r²SCAN+rVV10 run on Sn7Te3S10Cl8 (space group P1) finished: bulk elastic modulus = 18 GPa
r²SCAN+rVV10 run on chalcopyrite zinc tin nitride (space group I-42d) finished: bulk elastic modulus = 156 GPa
DFT (r2SCAN) run on Cd2TiNbO6 (space group R-3) finished: bulk elastic modulus = 108 GPa
DFT (r2SCAN) run on Bi3YGe3Se9S3 (space group R3c) finished: bulk elastic modulus = 34 GPa
DFT (r2SCAN) run on Y2Gd2O4TeF2 (space group R-3m) finished: bulk elastic modulus = 121 GPa
DFT (r2SCAN) run on HgSi3C3 (space group Pm-3n) finished: bulk elastic modulus = 178 GPa
DFT (r2SCAN) run on In3SbO6 (space group R-3) finished: bulk elastic modulus = 152 GPa
DFT (r2SCAN) run on CaRhIr (space group P4122) finished: bulk elastic modulus = 155 GPa
DFT (r2SCAN) run on ScAlTiO5 (space group Amm2) finished: bulk elastic modulus = 187 GPa
r²SCAN+U run on AuCu3O2 (space group I4132) finished: bulk elastic modulus = 118 GPa
DFT (r2SCAN) run on Cu2Re3O9 (space group P6/mmm) finished: bulk elastic modulus = 177 GPa
DFT (r2SCAN) run on MgZr3CN3 (space group Pm-3m) finished: bulk elastic modulus = 235 GPa
r²SCAN+rVV10 run on GePo (space group P213) finished: bulk elastic modulus = 30 GPa
DFT (r2SCAN) run on InAlB2O6 (space group R-3) finished: bulk elastic modulus = 199 GPa
DFT (r2SCAN) run on Ga5Sc3 (space group Pnma) finished: bulk elastic modulus = 87 GPa
r²SCAN+U run on KAgV2Te2O12 (space group P-3) finished: bulk elastic modulus = 70 GPa
DFT (r2SCAN) run on CoNi2Si6 (space group P-3m1) finished: bulk elastic modulus = 182 GPa
DFT (r2SCAN) run on Ga5Ta10GeC2 (space group Pmma) finished: bulk elastic modulus = 212 GPa
DFT (r2SCAN) run on Cu2ZnTiSe4 (space group P-42m) finished: bulk elastic modulus = 59 GPa
DFT (r2SCAN) run on Ga4As3N (space group P-43m) finished: bulk elastic modulus = 88 GPa
DFT (r2SCAN) run on PdMg2Ca (space group Cmcm) finished: bulk elastic modulus = 46 GPa
DFT (r2SCAN) run on TiHfMg2Cu4O8 (space group C2/c) finished: bulk elastic modulus = 137 GPa
DFT (r2SCAN) run on Pt2ThSe4 (space group P4/mnc) finished: bulk elastic modulus = 75 GPa
r²SCAN+rVV10 run on ZrCu2Te3 (space group C2/m) finished: bulk elastic modulus = 49 GPa
DFT (PBEsol) run on Fr2GeO3 (space group Cmce) finished: bulk elastic modulus = 24 GPa
r²SCAN+U run on NiMg7O8 (space group P4/mmm) finished: bulk elastic modulus = 171 GPa
r²SCAN+U run on InCrB2O6 (space group R-3) finished: bulk elastic modulus = 193 GPa
r²SCAN+rVV10 run on ZnPrCsS3 (space group Cmcm) finished: bulk elastic modulus = 30 GPa
r²SCAN+D4 run on AlGaSi2Se2 (space group P-3m1) finished: bulk elastic modulus = 37 GPa
DFT (r2SCAN) run on Sr3W2O7 (space group I4/mmm) finished: bulk elastic modulus = 166 GPa
r²SCAN+U run on V2LiO5 (space group Cmc21) finished: bulk elastic modulus = 75 GPa
DFT (r2SCAN) run on AlMg3N3 (space group R3m) finished: bulk elastic modulus = 137 GPa